Computed values

DFT-PBE gives trigonal HfZrW2N4 (P-3m1, trigonal) (1 + 1 superlattice) a theoretical bandgap energy of 0.0 eV.
HSE06@PBE predicts that trigonal SrMg2N2 (P-3m1, trigonal) has a theoretical bandgap energy of 2.8 eV.
revPBE+D3(BJ) predicts that AlGaSb2 (P-4m2) has a theoretical bandgap energy of 0.4 eV.
DFT-HSE06 predicts that an isolated sheet of germanium carbide (GeC) has a theoretical bandgap energy of 2.9 eV.
RPBE gives Al2SbAs (P-4m2) (1 + 1 superlattice) a theoretical bandgap energy of 0.8 eV.
HSE06@PBE gives monoclinic SnGeSeS (Pm, monoclinic) a theoretical bandgap energy of 1.1 eV.
PBEsol0 predicts that PbTiN2 (Ima2) has a theoretical bandgap energy of 3.3 eV.
PW91 gives tetragonal Cd2TeSe (P4/nmm, tetragonal) (4 + 4 superlattice) a theoretical bandgap energy of 0.0 eV.
HSE06@PBE predicts that an isolated sheet of BiSbSTe2 (two layers, parallel, Te over Te) has a theoretical bandgap energy of 1.0 eV.
HSE06@PBE gives an isolated sheet of gallium monoselenide (GaSe) a theoretical bandgap energy of 2.9 eV.
MS2 gives tetragonal Cs2Sn2IBr4Cl (P4/mmm, tetragonal) (2 + 2 superlattice) a theoretical bandgap energy of 0.6 eV.
DFT-HSE06 predicts that hexagonal BaAgAs (P63/mmc, hexagonal) (remark: doubtful: the step to a band edge, which was taken from another method's bands, may not hold here) has a theoretical bandgap energy of 0.7 eV.
DFT-PBE gives tetragonal Ti4CN (I-4m2, tetragonal) a theoretical bandgap energy of 0.0 eV.
mBJ gives CuAu-ordered Ga2AsP a theoretical bandgap energy of 1.9 eV. When GaP0.5As0.5 (alloy, F-43m) is measured, the band gap is 2.05 eV.
HSE06@PBE predicts that CdMg3Se4 (Cm) has a theoretical bandgap energy of 2.8 eV.
DFT-HSE06 gives an isolated sheet of InSbSe2Te a theoretical bandgap energy of 1.1 eV.
DFT-HSE06 predicts that tetragonal ScInAlN3 (I4mm, tetragonal) has a theoretical bandgap energy of 2.0 eV.
DFT-r2SCAN gives trigonal lithium aluminum disulfide (LiAlS2) (P3m1, trigonal) a theoretical bandgap energy of 2.1 eV.
DFT-r2SCAN predicts that monoclinic NbSSe (Cm, monoclinic) has a theoretical bandgap energy of 0.0 eV.
DFT-PBEsol predicts that wurtzite aluminium arsenide has a theoretical bandgap energy of 1.7 eV. When AlAs (zincblende, F-43m) is measured, the band gap is 2.13 eV (300 K, indirect).
PW91 gives hexagonal HfSiC2 (P63mc, hexagonal) a theoretical bandgap energy of 1.1 eV.
rev-vdW-DF2 gives a sheet of Ge2Sb2S5 (two layers, turned 180°, S over S) a theoretical bandgap energy of 0.6 eV.
DFT-HSE06 predicts that an isolated sheet of Sb2Se2Te has a theoretical bandgap energy of 1.2 eV.
PBE0@PBE gives omeiite (OsAs2) a theoretical bandgap energy of 1.8 eV. In the lab, it shows an optical gap of 0.9 eV (298 K, diffuse reflectance).